compound; system; functional; remark; result
silicon vacancy (V_Si) in the vicinity of the Si(001)-Si4O5N2 interface; 1.0 Å into Si from interface 1, site bonded to 1 O and 3 Si; hybrid DFT (HSE06); "one site in one model; this method missed its lab check"; "+1/0 trap level above the silicon valence band edge 0.40 eV; (+1/0) charge transition level below the CBM of Si 0.73 eV; ε(+1/0) − E_VBM, a-Si4O5N2 2.90 eV; conduction band minimum of amorphous Si4O5N2 minus the (+1/0) charge transition level 3.11 eV"
substitutional Pt on the Si site with added H near the SiO2/Si(001) interface; Si side of interface 1, d = 3.6 Å; hybrid DFT (HSE06); "one site in one model; not checked against measurements"; "+1/0 trap level above the silicon valence band edge 0.22 eV; 0/-1 trap level above the silicon valence band edge 0.55 eV"
silicon vacancy (V_Si) in the vicinity of the Si(001)-HfSiO4 interface; 4-fold Si-coordinated site in Si, 4.6 Å away from interface 1, where the upper Si(001) face meets HfSiO4; DFT (r2SCAN); "one site in one model; a nearby site is lower; a lower state of another sort isn't counted; not converged with the cell's size; the same calculation in HSE06 missed its lab check"; 0/-1 trap level above the silicon valence band edge 0.51 eV
interstitial O near the interface of HfO2 on Si(001); 0.7 Å into the Si from interface 1, the upper (001) face of Si against HfO2, bonded to 2 Hf + 1 Si at charge 0, bonded to 3 Hf at charge -2; DFT (r2SCAN); "one site in one model; one charge is only metastable; includes a wider rearrangement of the stack; its rebonding leaves an atom further out short of a bond; the defect moves or rebonds away from this site; not converged with the cell's size; its depth differs with its charge; the same calculation in HSE06 missed its lab check"; 0/-1 trap level above the silicon valence band edge 2.18 eV